Simulation summary

DFT (r2SCAN) run on Al at the Σ7 (0001) twist grain boundary in hcp Ru, solute coverage of one atom per 1.33 nm² (remark: not checked against measurements) finished: free-surface segregation energy, ΔE_seg^FS, relative to substitutional solute in bulk Ru, for the lowest-energy site on either fracture surface (negative = segregation favored) = -1.11 eV